Computed values

With rev-vdW-DF2//r2SCAN+rVV10, we obtain for the etch step (*N)2(*NH)Si(OH) + HCl(g) → (*N)2SiCl(OH)···*NH2 (HCl adding across the Si-N back bond (to *NH)) on β-Si3N4(0001) with 6.0 OH and 6.0 NH per nm² (1.50 nm² cell) (remark: not checked against measurements; the surface is metastable, as it has a lower form) an adsorption energy ΔE_ads of the unreacted species (more negative = more strongly bound) of -0.34 eV and a net energy change from non-interacting reactants to product at the preferred site among those tested of 1.09 eV. Calculations on BMe3 adsorbed on hydroxylated anatase TiO2(001), with 4.7 terminal OH per nm² (undissociated, 0.78 molecules/nm²) with r2SCAN+rVV10 (remark: the real surface's reconstruction is left out) yield a q_ads (Bader, net) of 0.00 e and an adsorption-induced change in vacuum level, ΔE_vac of 0.27 eV. With r2SCAN + transition-state theory with a kT/h prefactor, we obtain for regular Hf–O bond near the interface between amorphous InGaZnO₄ and amorphous HfO₂ on top of it (2.3 Å into the amorphous HfO2 from interface 1, total charge 0, reaction: Hf-O + H2 → Hf-H + H-O) (remark: one path at one site in one model; not checked against measurements) a common logarithm of the forward rate coefficient in s⁻¹, with zero-point correction, at 125 °C of 9.3, a common logarithm of the forward rate coefficient in s⁻¹, with zero-point correction, at 400 °C of 11.0, a log10 k_−1 (k_−1 in s⁻¹, reverse step, ZPE-corrected) at 125 °C of 10.1 and a log10 k_−1 (k_−1 in s⁻¹, reverse step, ZPE-corrected) at 400 °C of 11.5. Calculations on CF₂ adsorbed on the clean NiSi(010) surface, indexed in the Pnma setting with b shortest (undissociated, 0.89 molecules/nm²) with vdW-DF2 (remark: the thin slab distorts; the surface is metastable, as it has a lower form; at best metastable, as a reacted form is lower in r2SCAN+rVV10; a bond of the surface opens) yield a shortest C-Si bond length between adsorbate and surface of 2.01 Å. With scalar-relativistic Hartree-Fock, we obtain for an isolated neutral Ge–Cs atom pair (lowest-lying state found, measured from the free-atom dissociation limit) (remark: not checked against measurements) an interaction energy at a separation of 0.3 Å of 10338.9 eV, an interaction energy at a separation of 0.35 Å of 7015.7 eV, an interaction energy at a separation of 0.4 Å of 4901.4 eV, an interaction energy at a separation of 0.45 Å of 3447.5 eV, an interaction energy at a separation of 0.5 Å of 2501.8 eV and an interaction energy at a separation of 0.6 Å of 1419.8 eV. Calculations on the reaction O-[C5H13O2Si]* + Ru(EtCp)(dmpd) → O-Ru(EtCp)* + [C5H13O2Si]dmpd (Ru(EtCp)(dmpd) = (2,4-dimethylpentadienyl)(ethylcyclopentadienyl)ruthenium) at a full inhibitor layer of trimethoxy(propyl)silane (bound by Si(nPr)(OMe)3 + H* → SiC5H13O2* + CH4O; 2.8 per nm²), less one molecule per cell, on amorphous SiO₂ with 4.1 OH per 100 Å² of surface (1.45 nm² of surface per supercell) with optB88-vdW//r2SCAN+rVV10 (remark: not checked against measurements; a higher saddle may lie on the way; from a constrained structure, not a true saddle; one patch of a glass that a learned potential made; the slab has a lower form) yield an apparent barrier (transition state vs. separated reactants) of 1.79 eV and a reaction barrier from the adsorbed state of 3.02 eV. With HSE06 + transition-state theory with a kT/h prefactor, we obtain for a Si dangling bond (backed by two Si and one O) near the interface of SiO2 on Si0.75Ge0.25(001) strained to Si (0.7 Å into the Si0.75Ge0.25 from interface 2, total charge 0, reaction: Si-H + H′2 → Si-H′ + HH′) (remark: one path at one site in one model; the products have a lower arrangement; this method missed its lab check) a log10 k_−1 (k_−1 in s⁻¹, reverse step, ZPE-corrected) at 125 °C of -4.2 and a log10 k_−1 (k_−1 in s⁻¹, reverse step, ZPE-corrected) at 400 °C of 3.0. Calculations on the mean line of the regular O atoms inside the amorphous Al2O3 in a stack of Al₂O₃/In₀.₅Ga₀.₅As(110) stack with HSE06 ΔSCF (remark: one small model of the interface; the alloy is an ordered stand-in) yield an O 1s line position on the binding-energy scale (In₀.₅Ga₀.₅As VBM at zero, calibrated to one measured line) of 532.25 eV. With r2SCAN with semicore states, we obtain for an O atom (bonded to 1 In, 1 Ga and 1 Zn at 1.81 to 2.09 Å) in InGaZnO₄ (amorphous, quench rate = 3 K/ps) (defect-free quenched configuration #3) (remark: such values missed their lab check; a learned potential made the glass) an oxygen-17 quadrupolar coupling C_Q of 4.92 MHz. Calculations on the gas-phase dissociative electron attachment e⁻ + EtC≡CEt → CH3CH2CCCH2 + CH3⁻ (parent molecule: 3-hexyne) with ωB97M-V//ωB97X-D3(BJ) (remark: not checked against measurements) yield a thermochemical reaction threshold ΔE(0 K) of 3.21 eV. Calculations on a Sn atom (bonded to 4 N) of gaseous tetrakis(ethylmethylamido)tin (Sn(NEtMe)4) (free gas-phase molecule) with r2SCAN+rVV10 yield a shortest Sn–N bond length of 2.02 Å and a longest Sn–N bond of 2.06 Å. Calculations on an isolated neutral Be–S atom pair (lowest-lying state found, measured from the free-atom dissociation limit) with scalar-relativistic ωB97M-V (remark: not checked against measurements) yield an interaction energy at a separation of 1.3 Å of 1.755 eV, an interaction energy at a separation of 1.4 Å of -0.854 eV and an interaction energy at a separation of 1.5 Å of -2.373 eV. Calculations on the reaction Ge-S + HF → Ge-F + H-S of one molecule with one Ge-S bond in GeS₂ in non-crystalline form (at a typical Ge–S–Ge linkage of 109°, breaking bond 2.23 Å, target Ge bonded to 4 S, leaving S to 2 Ge) with rev-vdW-DF2 on r2SCAN+rVV10 geometries (remark: the same calculation in r2SCAN+rVV10 missed its lab check on reaction energies; a learned potential made the glass) yield a reaction energy ΔE referenced to the isolated molecule and the bare glass, negative if favorable of 0.22 eV. With ωB97M-V/SMD//B3LYP-D4, we obtain for the reaction in which HO₂⁻ in water oxidizes the silicon–silicon bond of the Si model cluster Si(SiH₃)F₂-SiH₃ (3 additional explicit water molecules, 1 M etchant, stepwise oxidation) (remark: this method missed its lab check) a G_rel of the reactant complex (RC) at 25 °C, with the infinitely separated reactants set to zero of 16.4 kJ mol⁻¹, a Gibbs energy change from the separated reactants to the first intermediate (adduct) at 25 °C of 5.1 kJ mol⁻¹, a Gibbs energy of the second transition state relative to the separated reactants (Si-O forms and Si-O breaks, 25 °C) of 8.4 kJ/mol, a Gibbs energy of the second intermediate relative to the separated reactants (with the bond whole, 25 °C) of 5.3 kJ/mol, a Gibbs energy of the third transition state relative to the separated reactants (Si-O forms and Si-O breaks, 25 °C) of 15.5 kJ/mol and a Gibbs free energy change for forming the third intermediate (adduct) from the isolated reactants at 25 °C of -48.5 kJ mol⁻¹. Calculations on scandium-doped wurtzite AlN (33.3% of cation sites) with dopants only in alternate basal planes (Al₃₂Sc₁₆N₄₈ cell at its equilibrium lattice parameters) with LDA (remark: the same calculation in r2SCAN+rVV10 missed its lab check) yield an electronic dielectric constant in the basal plane of 5.43 and an ε∞ (E ∥ c) of 5.54. With ωB97M-V//ωB97X-D3(BJ), we obtain for the gas-phase dissociative electron attachment e⁻ + InMe(NCO) → InMe + NCO⁻ (remark: not checked against measurements) a thermochemical reaction threshold ΔE(0 K) of -0.91 eV.